Crystal; System; Functional; Result
first-order saddle point on the gas-phase ligand-exchange pathway from BBr3 + BCl3 to BBr2Cl + BBrCl2; step 1 of the 2-step singlet mechanism; ωB97X-D3(BJ); "B-Br internuclear distance for the bond formed in going from reactants to products 2.39 angstrom; MBO of the B–Br bond that forms in the reaction 0.52"
BBr2 + GeH3Br abstraction channel of the gas-phase BBr3 + GeH3 reaction; -; ωB97X-D3(BJ); "internuclear separation of the reacting B–Br bond in the first reactant 1.89 angstrom; B-Br Mayer BO (reacting bond, reactant 1) 1.38; Hirshfeld partial charge on the B atom of the first reactant 0.09 e"
saddle point for the gas-phase BBr3 + H2O2 → BBr2OOH + HBr protonolysis reaction; singlet-state reaction; ωB97X-D3(BJ); "length of the B-Br bond being cleaved 2.37 angstrom; MBO(B–Br) for the breaking bond 0.65; length of the H-O bond being cleaved 1.29 angstrom; MBO(H–O) for the breaking bond 0.34; bond-forming B···O distance 1.49 angstrom; Mayer bond order of the incipient B···O bond 1.04"
first-order saddle point on the gas-phase ligand-exchange pathway from BBr3 + Al(C2H5)3 to BBr2CH2CH3 + Al(C2H5)2Br; singlet-state reaction; ωB97X-D3(BJ); "length of the B-Br bond being cleaved 1.96 angstrom; MBO(B–Br) for the breaking bond 1.11; length of the Al-C bond being cleaved 2.01 angstrom; MBO(Al–C) for the breaking bond 0.88; bond-forming B···C distance 2.59 angstrom; Mayer bond order of the incipient B···C bond 0.21"
first-order saddle point on the gas-phase ligand-exchange pathway from WBr5 + BCl3 to WBr4Cl + BBrCl2; on the doublet potential energy surface, step 2 of 2; ωB97X-D3(BJ); "B-Br internuclear distance for the bond formed in going from reactants to products 1.98 angstrom; MBO of the B–Br bond that forms in the reaction 1.04"